Simulation summary

Within r²SCAN+rVV10, NO adsorbed on aminated monoclinic HfO₂(001), with 3.8 bridging NH₂ and 3.8 bridging OH per nm² (coverage 0.95 per nm², intact) (remark: the surface is metastable, as it has a lower form) is found to have a shortest bond from adsorbate N to surface Hf of 2.52 Å, a shortest hydrogen bond (N-H···N, from the surface's H to the acceptor) of 2.27 Å and a largest change in N-O bond length on adsorption of 0.000 Å.